Simulation summary

DFT-r2SCAN gives cubic Y-Ru-Ag compound Y2RuAg (space group Fm-3m) an incompressibility of 96 GPa.
DFT-r2SCAN gives rhombohedral Zr-Fe-Co compound Zr3Fe8Co (space group R3m) a Zr 4d electron count per atom (filled states) of 3.2, an occupied Zr 4d band center relative to the Fermi level of -2.44 eV, a Fe 3d electron count per atom (filled states) of 6.8, an occupied Fe 3d band center relative to the Fermi level of -2.54 eV, a Co 3d electron count per atom (filled states) of 7.7 and an occupied Co 3d band center relative to the Fermi level of -2.63 eV.
DFT-HSE06 predicts that triclinic C15H10Cl2N4O2 (space group P-1) has a theoretical smallest direct band-gap energy Eg,dir of 3.59 eV and a theoretical SOC-corrected band gap of 3.59 eV.
DFT-r2SCAN gives ScRuAl (space group Pnma) a mean atoms-in-molecules (AIM) charge on Sc of 1.54 e, a mean atoms-in-molecules (AIM) charge on Ru of -3.02 e and a mean atoms-in-molecules (AIM) charge on Al of 1.48 e.
DFT-r2SCAN predicts that tetragonal titanium tantalum antimonide TiTaSb (space group I4/mmm) has a Bader volume averaged over Ti sites of 12.2 Å^3, a Bader volume averaged over Ta sites of 17.8 Å^3 and a Bader volume averaged over Sb sites of 28.6 Å^3.
r2SCAN+rVV10 gives NaCrSnSe4 (space group Pm) a VB1–VB2 splitting in the spin channel of the VBM of 0.01 eV.
DFT-r2SCAN gives monoclinic Fe-Ni-Rh compound Fe3Ni6Rh (space group P2_1/m) a Bader volume averaged over Fe sites of 10.5 Å^3, a Bader volume averaged over Ni sites of 11.2 Å^3 and a Bader volume averaged over Rh sites of 14.4 Å^3.
DFT-r2SCAN gives CaY2ScS4 (space group P2/m) a volume per atom of 21 Å3/atom.
r2SCAN+U gives orthorhombic terbium manganese oxide TbMn2O5 (space group Pbam) an electron effective mass mn* (density of states) of 4.8 m₀, an effective density of states in the conduction band at 300 K of 2.7e+20 cm^-3, an energy of the next same-spin conduction band above the lowest conduction band of 0.00 eV, a hole effective mass mp* of 6.4 m₀, a valence band DOS mass of 6.8 m₀ and a Nv at 300 K of 4.4e+20 cm^-3.
r2SCAN+U gives monoclinic YBiFe6(BO3)8 (space group P2) a volume per atom of 10 Å3/atom.
DFT-r2SCAN predicts that monoclinic yttrium uranium plutonium nitride YUPu2N4 (space group P2/m) has a volume per atom of 15 Å3/atom.
r2SCAN+rVV10 predicts that tetragonal Ba-Ni-Bi compound Ba2NiBi5 (space group I4mm) has an absolute value of the nuclear quadrupole coupling constant of nickel of 8.19 MHz and a highest nuclear quadrupole resonance frequency of nickel of 4.10 MHz.
DFT-r2SCAN gives orthorhombic Zr-Ni compound ZrNi (space group Pmma) a color coordinate L* of 76, an a* coordinate in CIELAB color space of 0.00, a CIE 1976 b* coordinate of 6 and a C*ab of 6.
r2SCAN+U predicts that Sr2CoO4 (space group Cmce) has a shortest Co–O bond length of 1.76 Å and a shortest Sr–O bond length of 2.47 Å.
r2SCAN+rVV10 gives orthorhombic cesium thallium antimonide CsTl4Sb2 (space group Cmmm) a small-sphere absorption in water over the 400–700 nm range of 17 μm²/μm³ and a small-sphere absorption in water over the 700–1350 nm range of 5.0 μm²/μm³.
r2SCAN+rVV10 shifted to the HSE06 gap predicts that monoclinic potassium silver plutonium chloride KAgPuCl5 (space group C2/c) has a long-wavelength index of refraction of 1.69, an ion-clamped dielectric constant of 2.85, an optical constant n at 589 nm of 1.71, a long-wavelength birefringence of 0.019, a birefringence at a wavelength of 589 nm of 0.019 and an Abbe coefficient of 40.